DFT results

At the LDA level, Sn3S4Se2 (Cm) (remark: doubtful) shows a mean electron effective mass of 0.32 m_e.
According to PBE, the (100) facet of MnP-type PtGe (Pnma, No. 62) (slab thickness = 5.7 Å) (remark: doubtful: it includes the strain energy of another functional's geometry) has a surface energy of 1.23 J/m2.